[PBEsol] CoAsO4 in Pnc2, neutral Co vacancy, 48-atom cell, from the pure elements: defect formation enthalpy ΔHf = 4.13 eV
[LDA] Ga2Al5As2Sb5 in R3m, neutral Ga-on-Sb antisite (site 5 of 5), 42-atom cell, from the pure elements (remark: doubtful: it includes the strain energy of another functional's geometry): defect formation enthalpy ΔHf = 1.45 eV